Calculated properties

Within SevenNet-l3i5 (machine-learned potential), Eu2SeTe [R-3m, rhombohedral] (-0.8% biaxial strain in the (0001) plane) is found to have an energy relative to the unstrained cell of 0.682 meV/atom and a mean in-plane stress, positive in tension of -0.427 GPa.
monoclinic AlNbO4 [C2/m] (+1% uniaxial strain along [001]) was studied in GGA-PBEsol (remark: doubtful), where its mean electron mass equals 1.29 electron masses.